First-principles data

HSE06-D3//r2SCAN+rVV10 run on HBr adsorbed on GaN(0001), with NH2 on three in four of the top Ga atoms and NH3 on the rest, coverage 0.95 per nm², reacted: split into Br (unbound) and H (on N), 1 Br-H bond opened (remark: not checked against measurements; the slab has an unscreened polarization field) finished: reactive adsorption energy from the gas (negative if exothermic) = -1.44 eV
HSE06-D3//r2SCAN+rVV10 run on F₂ on amorphous SiO₂ with 4.1 Si-CH₃ groups/nm², coverage 0.69 per nm², reacted: split into F (on Si) and CH3F (with CH3 from the surface, unbound), 1 F-F bond opened (remark: not checked against measurements; one small patch, and a learned potential made the glass; other products may be lower) finished: reactive adsorption energy from the gas (negative if exothermic) = -6.39 eV
rev-vdW-DF2//r2SCAN+rVV10 run on adsorbed SiF₄ on a bare monoclinic HfO₂ (-111) surface, coverage 0.76 per nm², reacted: split into SiF3 (on Hf and O) and F (on Hf), 1 Si-F bond opened (remark: not checked against measurements; other products may be lower) finished: reactive adsorption energy from the gas (negative if exothermic) = -1.98 eV
RPBE-D3//r2SCAN+rVV10 run on trifluoroacetylacetone (enol) adsorbed on hydroxylated monoclinic ZrO2(-111), with 4.5 bridging OH per nm², coverage 0.75 per nm², reacted: split into C5H4O2F3 (on Zr) and H (on O), 1 O-H bond opened (remark: not checked against measurements; other products may be lower) finished: reactive adsorption energy from the gas (negative if exothermic) = -1.27 eV
r2SCAN+rVV10 run on HBr on clean hexagonal La₂O₃(0001), coverage 0.83 per nm², reacted: split into Br (on La) and H (on O), 1 Br-H bond opened (remark: not checked against measurements; other products may be lower) finished: reactive adsorption energy from the gas (negative if exothermic) = -2.11 eV
RPBE-D3//r2SCAN+rVV10 run on Si2H6 adsorbed on bare Si(100), with buckled dimers (p(2×2)), coverage 0.85 per nm², reacted: split into 2 × SiH3 (on Si), 1 Si-Si bond opened (remark: the same calculation in r2SCAN+rVV10 missed its lab check; other products may be lower) finished: reactive adsorption energy from the gas (negative if exothermic) = -2.23 eV
vdW-DF2 run on HCl adsorbed on Mo(110), with half a layer of O in threefold hollows (2×1), coverage 0.89 per nm², reacted: split into Cl (on Mo) and H (on Mo), 1 Cl-H bond opened (remark: not checked against measurements; other products may be lower) finished: reactive adsorption energy from the gas (negative if exothermic) = -1.41 eV
RPBE run on HBr/TiN(111) (Ti-terminated, clean), coverage 1.08 per nm², reacted: split into Br (on Ti) and H (on Ti), 1 Br-H bond opened (remark: the same calculation in r2SCAN+rVV10 missed its lab check; the slab's magnetism is unchecked; other products may be lower) finished: reactive adsorption energy from the gas (negative if exothermic) = -3.79 eV
rev-vdW-DF2 run on CF₂ at the θ-TaN(0001) surface, fully NH-terminated on the next N sites, coverage 1.12 per nm², reacted: CHF2 (with H from the surface, on N) (remark: not checked against measurements; an idealized termination; other products may be lower) finished: reactive adsorption energy from the gas (negative if exothermic) = -3.14 eV
ωB97M-V//r2SCAN+rVV10 run on TiCl₄ adsorbed on bare wurtzite-phase ZnO(10-10), coverage 0.75 per nm², reacted: split into TiCl3 (on O and Zn) and Cl (on Zn), 1 Ti-Cl bond opened (remark: not checked against measurements; other products may be lower) finished: reactive adsorption energy from the gas (negative if exothermic) = -3.62 eV
ωB97M-V//r2SCAN+rVV10 run on HCl adsorbed on amorphous InGaZnO4 with 6.9 OH per nm², coverage 0.86 per nm², reacted: split into Cl (on In) and H (on O), 1 Cl-H bond opened (remark: not checked against measurements; one small patch, and a learned potential made the glass; the surface is metastable, as it has a lower form; other products may be lower) finished: reactive adsorption energy from the gas (negative if exothermic) = -1.56 eV
HSE06-D3//r2SCAN+rVV10 run on HBr adsorbed on bare β-Ga2O3(010), coverage 0.73 per nm², reacted: split into Br (on Ga) and H (on O), 1 Br-H bond opened (remark: not checked against measurements; the surface is metastable, as it has a lower form; other products may be lower) finished: reactive adsorption energy from the gas (negative if exothermic) = -2.99 eV
RPBE run on adsorbed SiH₄ on bare Ni(111), coverage 1.20 per nm², reacted: split into SiH3 (on Ni) and H (on Ni), 1 Si-H bond opened (remark: the same calculation in r2SCAN+rVV10 missed its lab check) finished: reactive adsorption energy from the gas (negative if exothermic) = -1.46 eV
ωB97M-V//r2SCAN+rVV10 run on AlMe2(OiPr) adsorbed on hydroxylated rutile SnO2(110), with 4.7 terminal OH and 4.7 bridging OH per nm², coverage 0.78 per nm², reacted: AlC5H14O (with H from the surface, on O) (remark: not checked against measurements; depends on the slab's thickness; counts from the monomer, though the vapour can be largely dimers) finished: reactive adsorption energy from the gas (negative if exothermic) = -2.33 eV
ωB97M-V//r2SCAN+rVV10 run on AlMe3 adsorbed on bare β-Si3N4(0001), coverage 0.67 per nm², reacted: split into Al (on N) and 3 × CH3 (on Si), 3 Al-C bonds opened (remark: not checked against measurements; counts from the monomer, though the vapour can be largely dimers; the surface is metastable, as it has a lower form; other products may be lower) finished: reactive adsorption energy from the gas (negative if exothermic) = -8.38 eV
rev-vdW-DF2//r2SCAN+rVV10 run on GaMe3 adsorbed on bare rutile TiO2(110), coverage 0.87 per nm², reacted: split into GaC2H6 (on O) and CH3 (on O), 1 Ga-C bond opened (remark: not checked against measurements; electrons probably enter the slab's conduction band, so it's sensitive to the cell and method; depends on the slab's thickness; other products may be lower) finished: reactive adsorption energy from the gas (negative if exothermic) = -1.39 eV
r2SCAN+rVV10 run on SiI4 adsorbed on bare NiAl(110), coverage 1.08 per nm², reacted: split into Si (on Al and Ni) and 4 × I (on Al and Ni), 4 I-Si bonds opened (remark: this method missed its lab check; other products may be lower) finished: reactive adsorption energy from the gas (negative if exothermic) = -3.71 eV
rev-vdW-DF2//r2SCAN+rVV10 run on AlMe2Cl adsorbed on bare amorphous Al2O3, coverage 0.90 per nm², reacted: split into AlC2H6 (on Al and O) and Cl (on Al), 1 Al-Cl bond opened (remark: not checked against measurements; one small patch, and a learned potential made the glass; counts from the monomer, though the vapour can be largely dimers; other products may be lower) finished: reactive adsorption energy from the gas (negative if exothermic) = -2.94 eV
r2SCAN+rVV10 run on adsorbed SiH₂I₂ on bare Rh(111), coverage 1.01 per nm², reacted: split into SiH (on Rh), H (on Rh) and 2 × I (on Rh), 1 Si-H and 2 I-Si bonds opened (remark: this method missed its lab check) finished: reactive adsorption energy from the gas (negative if exothermic) = -6.05 eV
rev-vdW-DF2//r2SCAN+rVV10 run on HBr on the unpassivated (111) face of bixbyite-phase In₂O₃, coverage 0.56 per nm², reacted: split into Br (on In) and H (on O), 1 Br-H bond opened (remark: not checked against measurements; other products may be lower) finished: reactive adsorption energy from the gas (negative if exothermic) = -2.66 eV
r2SCAN+rVV10 run on AlHMe2 adsorbed on bare C54-TiSi2(001), coverage 0.64 per nm², reacted: split into AlC2H6 (on Si and Ti) and H (on Si and Ti), 1 Al-H bond opened (remark: not checked against measurements; the thin slab distorts; counts from the monomer, though the vapour can be largely dimers; the surface is metastable, as it has a lower form; other products may be lower) finished: reactive adsorption energy from the gas (negative if exothermic) = -2.34 eV
vdW-DF2 run on NO adsorbate on a clean RuAl(110) substrate, coverage 1.00 per nm², reacted: split into N (on Al and Ru) and O (on Al and Ru), 1 N-O bond opened (remark: the same calculation in r2SCAN+rVV10 missed its lab check; other products may be lower) finished: reactive adsorption energy from the gas (negative if exothermic) = -4.53 eV
rev-vdW-DF2 run on AlHMe2 adsorbed on bare W(110), coverage 0.88 per nm², reacted: split into AlCH4 (on W) and CH3 (on W), 1 Al-C bond opened (remark: the same calculation in r2SCAN+rVV10 missed its lab check; counts from the monomer, though the vapour can be largely dimers; other products may be lower) finished: reactive adsorption energy from the gas (negative if exothermic) = -3.42 eV
vdW-DF2 run on SiCl4 adsorbed on bare WC(0001), ending in W, coverage 1.14 per nm², reacted: split into SiCl2 (on W) and 2 × Cl (on W), 2 Si-Cl bonds opened (remark: the same calculation in r2SCAN+rVV10 missed its lab check; other products may be lower) finished: reactive adsorption energy from the gas (negative if exothermic) = -3.06 eV